Calculated properties

RhLa2As2 (space group P63/mmc), (11-20) slab, 8.5 Å thick film by DFT (r2SCAN) => surface energy per unit area 1.16 J/m^2